Calculated properties

ordered Ba0.5Sr0.5HfO3 (space group P4/mmm), ε_[010] = -1%, uniaxial by r2SCAN meta-GGA (remark: doubtful) → hole mass (harmonic mean over directions) 1.305 m_e
Ge2SiN4 (space group Cc), ε_[010] = -3%, uniaxial by DFT (PBEsol) (remark: doubtful) → hole mass (harmonic mean over directions) 1.309 m_e
ordered Ba0.5Ca0.5Mg2P2 (space group P2/m), +2% equibiaxial strain in (100) by DFT (PBEsol) → hole mass (harmonic mean over directions) 0.324 m_e, energy relative to the unstrained cell 6.829 meV/atom, mean in-plane stress, positive in tension 2.345 GPa
delafossite AgTaN2, +1% equibiaxial strain in (11-20) by r2SCAN meta-GGA → hole mass (harmonic mean over directions) 0.351 m_e, energy relative to the unstrained cell 3.424 meV/atom, mean in-plane stress, positive in tension 4.248 GPa